Calculated properties

monoclinic MgHg$_2$Te$_3$ (No. 9) was studied in r2SCAN+rVV10, where its mass per unit volume equals 6.52 g cm⁻³, its decomposition energy (negative if stable) equals 13 meV/atom and its E$_{coh}$ equals 2.22 eV/atom. Within r2SCAN, Ga7Ni5Ho (Imm2) is found to have a mass per unit volume of 8.80 g cm⁻³, a decomposition energy (negative if stable) of 40 meV/atom and a DOS at E$_F$ of 0.35 per eV per atom. Within r2SCAN, MnAs3 (Im-3) is found to have a mass per unit volume of 5.59 g cm⁻³, a decomposition energy (negative if stable) of 59 meV/atom, an E$_{coh}$ of 3.12 eV/atom and a DOS at E$_F$ of 0.39 per eV per atom. rhombohedral YO (No. 166) was studied in r2SCAN, where its mass per unit volume equals 4.82 g cm⁻³, its decomposition energy (negative if stable) equals 88 meV/atom, its E$_{coh}$ equals 6.62 eV/atom and its DOS at E$_F$ equals 0.18 per eV per atom. Within r2SCAN, tetragonal Ca$_3$CePt$_4$ (No. 139) is found to have a mass per unit volume of 10.06 g cm⁻³, a decomposition energy (negative if stable) of 32 meV/atom, an E$_{coh}$ of 5.13 eV/atom and a DOS at E$_F$ of 0.58 per eV per atom. cubic Ti$_3$GaN (No. 221) was studied in r2SCAN, where its mass per unit volume equals 5.51 g cm⁻³, its decomposition energy (negative if stable) equals 110 meV/atom, its E$_{coh}$ equals 5.39 eV/atom and its DOS at E$_F$ equals 0.83 per eV per atom. Within r2SCAN0, tetragonal BaSr$_{23}$Ca$_8$O$_{32}$ (No. 123) is found to have a mass per unit volume of 4.74 g cm⁻³ and a decomposition energy (negative if stable) of 45 meV/atom. PbZr15O32 (P1) was studied in r2SCAN0, where its mass per unit volume equals 6.46 g cm⁻³ and its decomposition energy (negative if stable) equals 19 meV/atom. Within r2SCAN, tetragonal Fe$_2$ReAl (No. 123) is found to have a mass per unit volume of 10.49 g cm⁻³, a decomposition energy (negative if stable) of 69 meV/atom, an E$_{coh}$ of 5.26 eV/atom and a DOS at E$_F$ of 0.24 per eV per atom. Mg31Ru32BiP32 (Cm) was studied in PBEsol, where its mass per unit volume equals 6.16 g cm⁻³, its decomposition energy (negative if stable) equals 19 meV/atom and its DOS at E$_F$ equals 0.44 per eV per atom. trigonal Zr$_2$O (No. 162) (without spin polarization) was studied in r2SCAN, where its mass per unit volume equals 6.91 g cm⁻³, its E$_{coh}$ equals 6.73 eV/atom and its DOS at E$_F$ equals 0.332 per eV per atom. orthorhombic Te$_2$SeO$_7$ (No. 31) was studied in r2SCAN, where its mass per unit volume equals 4.73 g cm⁻³, its decomposition energy (negative if stable) equals 23 meV/atom and its E$_{coh}$ equals 3.58 eV/atom. Experimentally, it has a density of 4.85 g/cm³ (X-ray diffraction). Within r2SCAN, rhombohedral Mo$_2$O$_3$ (No. 167) is found to have a mass per unit volume of 7.62 g cm⁻³, an E$_{coh}$ of 5.83 eV/atom and a DOS at E$_F$ of 0.125 per eV per atom. Within r2SCAN, In2SiSe (I-42d) is found to have a mass per unit volume of 4.83 g cm⁻³, a decomposition energy (negative if stable) of 74 meV/atom and an E$_{coh}$ of 3.27 eV/atom. Ce2Ni2Zn (Immm) was studied in r2SCAN, where its mass per unit volume equals 8.24 g cm⁻³, its decomposition energy (negative if stable) equals 72 meV/atom, its E$_{coh}$ equals 4.06 eV/atom and its DOS at E$_F$ equals 1.27 per eV per atom. Within r2SCAN, trigonal Sc$_{35}$NbSb$_{18}$P$_{18}$ (No. 156) is found to have a mass per unit volume of 4.66 g cm⁻³, a decomposition energy (negative if stable) of 33 meV/atom, an E$_{coh}$ of 4.89 eV/atom and a DOS at E$_F$ of 0.29 per eV per atom. Within r2SCAN+U, monoclinic Ge$_2$VO$_6$ (No. 15) is found to have a mass per unit volume of 4.28 g cm⁻³ and a decomposition energy (negative if stable) of 97 meV/atom. monoclinic Ag$_3$F$_8$ (No. 14) was studied in r2SCAN, where its mass per unit volume equals 5.28 g cm⁻³, its decomposition energy (negative if stable) equals -5 meV/atom and its E$_{coh}$ equals 2.65 eV/atom. Within r2SCAN+U, cubic perovskite LaCuO$_3$ is found to have a mass per unit volume of 7.32 g cm⁻³ and a decomposition energy (negative if stable) of 37 meV/atom. triclinic Pt$_3$VC$_{32}$S$_{16}$F$_{48}$ (No. 2) was studied in r2SCAN+D4, where its mass per unit volume equals 2.82 g cm⁻³ and its decomposition energy (negative if stable) equals 210 meV/atom. tetragonal Tb$_2$Au$_2$In (No. 127) was studied in r2SCAN+rVV10, where its mass per unit volume equals 11.91 g cm⁻³, its decomposition energy (negative if stable) equals -10 meV/atom and its DOS at E$_F$ equals 0.63 per eV per atom. Within r2SCAN, monoclinic Sn$_3$SiO$_5$ (No. 9) (without spin polarization) is found to have a mass per unit volume of 5.24 g cm⁻³ and an E$_{coh}$ of 5.04 eV/atom. Within r2SCAN, orthorhombic Ti$_3$Se (No. 63) is found to have a mass per unit volume of 5.67 g cm⁻³, a decomposition energy (negative if stable) of 3 meV/atom, an E$_{coh}$ of 4.85 eV/atom and a DOS at E$_F$ of 0.66 per eV per atom. Within r2SCAN, hexagonal PdCr$_7$N$_{16}$ (No. 187) is found to have a mass per unit volume of 5.59 g cm⁻³, a decomposition energy (negative if stable) of 404 meV/atom, an E$_{coh}$ of 4.49 eV/atom and a DOS at E$_F$ of 0.33 per eV per atom.